Calculated properties

At the r2SCAN level, LaRhPdIn (space group P-3m1) shows a R at λ = 450 nm of 48 %, a R at λ = 550 nm of 48 %, a R at λ = 633 nm of 53 % and a R at λ = 650 nm of 54 %.